Crystal, Symmetry, Case, Functional, Remark, Result
β-Si₃N₄, -, "Pt interstitial (Ptᵢ), charge -1, spin 1/2, about C3h symmetry, nucleus: N with 3 Si at 1.73 to 1.74 Å, 5.99 Å from the atom with the most spin, mean of 6 alike", DD-PBE0 on HSE06 geometries, this charge is never the stable one, isotropic ¹⁴N hyperfine coupling a 0.77 MHz; axial ¹⁴N hyperfine coupling b (A∥ = a + 2b) 0.08 MHz; quadrupole coupling eQVzz/h of ¹⁴N -2.40 MHz; net spin on the atom (in its Voronoi cell) 0.002 electrons
the reaction CH3NH2* → CH2NH2* + H* on Si-terminated Mo3Si(110), -, -, rev-vdW-DF2, -, C-H distance in the transition state (breaking bond) 1.61 Å; magnitude of the transition state's imaginary frequency (rigid slab) 933 cm-1; net Bader charge on the adsorbate in the transition state -0.12 e; zero-point correction to the forward barrier -0.18 eV
an isolated pair of neutral Te and Pt atoms, -, "lowest electronic state found, spin-unrestricted", scalar-relativistic r2SCAN, -, net number of unpaired spins (1.5 Å apart) 2; net number of unpaired spins (1.6 Å apart) 2; net number of unpaired spins (1.8 Å apart) 2; net number of unpaired spins (2 Å apart) 2; net number of unpaired spins (2.2 Å apart) 2
breakup of the free negative ion TiF₃Cl⁻ into TiF₃ and Cl⁻ fragments, -, -, ωB97M-V//ωB97X-D3(BJ), not checked against measurements, dissociation energy at 0 K 2.53 eV
Li-Ag-Sn compound Li₂AgSn, F-43m, -, r2SCAN+SOC, not checked against measurements, squared Drude plasma energy 41.7 eV²
Au-Ga compound AuGa₂, Fm-3m, "Fuchs–Sondheimer p = 0, no grain-boundary scattering, averaged over orientations", r2SCAN + a Boltzmann size-effect model, not checked against measurements; its bulk resistivity comes from a calculation that missed its lab check, square-wire resistivity at 295 K (5 nm wide) 31.2 μΩ cm; square-wire resistivity at 295 K (10 nm wide) 20.6 μΩ cm; square-wire resistivity at 295 K (20 nm wide) 15.2 μΩ cm; square-wire resistivity at 295 K (50 nm wide) 12.1 μΩ cm
hexagonal GaN, -, "complex formed by Fe replacing Ga and a H interstitial (Fe_Ga–Hᵢ), charge 0, spin 2, about Cs symmetry, nucleus: Ga with 4 N at 1.93 to 1.95 Å, 3.24 Å from the atom with the most spin, mean of 2 alike", DD-PBE0 on HSE06 geometries, the isotropic part lacks core polarization, isotropic ⁶⁹Ga hyperfine coupling a 14.4 MHz; axial ⁶⁹Ga hyperfine coupling b (A∥ = a + 2b) 1.28 MHz
amorphous In-Ga-Zn oxide (In:Ga:Zn = 10:1:1), -, "O atom (neighbours In at 2.12 Å (which has 5 O), In at 2.14 Å (5 O), In at 2.20 Å (5 O), Zn at 2.32 Å (5 O)), defect-free, quenched sample 1, 1 eV broadening, energy scale calibrated to ZnO's measured peak", r2SCAN with half a core hole, such values missed their lab check; a learned potential made the glass, onset of the O K-edge absorption (where the cross-section reaches 0.25 Mb) 531.40 eV; centroid of the O K-edge absorption (over 528 to 548 eV) 538.15 eV; peak energy of the O K-edge absorption (1st of 2 peaks) 533.5 eV; peak energy of the O K-edge absorption (2nd of 2 peaks) 537.1 eV
bare Mo(110), -, "band of the in-plane vibration of H bonded to three Mo (mixed with the up-and-down vibration of H bonded to three Mo; 2 modes per cell) at the reacting site after the step NH3 → NH2* + H* (NH3 dissociates at a bond to H), 1.1 nm² cell", DFT (PBEsol), such values missed their lab check in r2SCAN+rVV10; the product may have lower forms, harmonic wavenumber (intensity-weighted mean) 817 cm-1
"hydroxylated (-111) surface of monoclinic ZrO₂, with 4.5 bridging OH groups per nm²", -, "reaction O-H* + MoOF4 → O-MoOF3* + HF, 1.33 nm² periodic slab model", HSE06-D3(BJ)//r2SCAN+rVV10, r2SCAN+rVV10 missed its lab check on barriers; a lower path may exist, transition-state energy (relative to the separated reactants) -2.35 eV
CH₃N(CH₃)CHCH(CH₃)O adsorbed on the Si-terminated NiSi₂(111) surface, -, -, r2SCAN+rVV10//rev-vdW-DF2, the same calculation in rev-vdW-DF2 missed its lab check, "formation energy (against CH4(g), H2O(g), NH3(g) and H2(g)) 3.97 eV"
SiCl3CH3 adsorbed on Ir(111), -, -, detailed balance with unit sticking on rev-vdW-DF2, this method missed its lab check on binding energies, log10 of the desorption rate constant in s⁻¹ (200 °C) 11.1; log10 of the desorption rate constant in s⁻¹ (300 °C) 11.9; log10 of the desorption rate constant in s⁻¹ (400 °C) 12.4
the gas-phase dissociation TiI3 → TiI2 + I, -, -, r2SCAN-D4//ωB97X-D3(BJ), not checked against measurements, bond dissociation energy at 0 K 3.11 eV
gaseous RuO3F2⁺, -, "doublet, rearranged, cation of: difluorotrioxoruthenium", ωB97X-D3(BJ), -, shortest Ru-O distance 1.573 Å; shortest Ru-F distance 1.807 Å
rutile TiO2 with 1 Sc for Ti and 1 Sb for Ti in 8 formula units, -, "lowest arrangement found, stress-free, space group C2/m, the ideal rutile cell's axes a ≤ b", DFT-LDA, the same calculation in PBEsol on the r2SCAN+rVV10 structure missed its lab check, optical permittivity along a 6.37; optical permittivity along b 6.37; optical permittivity along c 7.25
SiCl3N(CH3)2 adsorbed on Co/Si-terminated CoSi2(110), -, -, rev-vdW-DF2, -, shortest bond from adsorbate Cl to surface Co 2.56 Å; C-N bond length within the adsorbate 1.46 Å; N-Si bond length within the adsorbate 1.69 Å; longest Si-Cl bond length within the adsorbate 2.09 Å
P-doped amorphous SiO2 (PSG) with eight Si atoms for every P atom (simulation cell Si₃₂P₄O₇₄), -, "one CO2 molecule, saddle-point configuration at one amorphous cell's bottleneck, nearest atom 2.02 Å from the bottleneck center in the gas-free matrix, minimum penetrant–matrix distance C–O 2.46 Å", r2SCAN+rVV10, the glass is a bond-switching model; bonds of the glass change; what the saddle joins is unconfirmed; the barrier is only a lower bound for its path, Bader charge of the molecule -0.04 e; longest bond length in the molecule 1.168 Å; largest displacement of an atom of the glass 0.93 Å; strain energy of the glass 0.78 eV
"HfCl₄/hydroxylated m-HfO₂(-111), OH density 2.3 nm⁻² terminal and 2.3 nm⁻² bridging", -, "molecular adsorption, coverage 0.76 nm⁻²", ωB97M-V//r2SCAN+rVV10, "not checked against measurements; partly dissociated, with a bond stretched by over 18%; at best metastable, as a reacted form is lower in r2SCAN+rVV10; a bond of the surface opens", adsorption energy (negative if bound) -3.36 eV
parallel bilayer of PtS2 on GaS in AbbA AbC stacking, -, "stacking order: bottom → top, anions: uppercase, in-plane lattices: strained to match", HSE06-D3(BJ) on r2SCAN+rVV10 geometries, "not checked against measurements; sensitive to the layer spacing, which this method didn't relax", energy relative to AbbA BcA stacking 123.52 meV per unit cell
amorphous SiO₂ surface carrying 4.1 × 10¹⁴ OH/cm², -, "band of the O-H stretch of hydrogen-bonded OH bonded to Si (the lower in wavenumber of 2 such; one mode per cell) at the reacting site before the step O-H* + Hf(NEtMe)4 → O-Hf(NEtMe)3* + HNEtMe, slab model with a cell area of 1.5 nm²", r2SCAN+rVV10, "such values missed their lab check in r2SCAN+rVV10; one small patch, and a learned potential made the glass; rough for a hydrogen-bonded group", anharmonic wavenumber (Morse estimate) 3197 cm-1
"aqueous conversion of [Sc(OH)4(H2O)2]⁻ (distorted octahedral, singlet) to [Sc(OH)4(H2O)]⁻ (trigonal bipyramidal, singlet)", -, water in the balanced reaction taken as liquid, r2SCAN-D4/SMD//B3LYP-D4 with no outer waters, not checked against measurements, standard Gibbs energy change at 25 °C -10.9 kJ/mol
"hydroxylated β-Ga2O3(010), with 5.8 terminal OH and 5.8 bridging OH per nm²", -, "band of the torsion of OH bonded to Ga (mixed with the skeletal bend at Ga bonded to four O; the lower in wavenumber of 2 such; 3 modes per cell), 1.4 nm² cell", rev-vdW-DF2, "such values missed their lab check in r2SCAN+rVV10; less sure, as it couples to atoms that were held", harmonic wavenumber (intensity-weighted mean) 423 cm-1
aqueous equilibrium [In(H2O)6]³⁺ + C6H6NO6³⁻ ⇌ [In(C6H6NO6)(H2O)3] + 3 H2O, -, "ligand, in any protonation state: nitrilotriacetate", ωB97M-V/SMD//B3LYP-D4 with 12 explicit outer waters, this method missed its lab check; the method's mean absolute error on like measurements is 1.8 log units, log10 of the binding constant at 25 °C 24.0; standard Gibbs energy of reaction at 25 °C -136.8 kJ/mol
ZnInGaO4, R3m, "Zr on Ga's site, with the pure elements as reservoirs", rev-vdW-DF2 with HSE06 band edges, not checked against measurements, formation energy with Fermi level in mid gap -4.37 eV; most stable charge with Fermi level in mid gap 1 e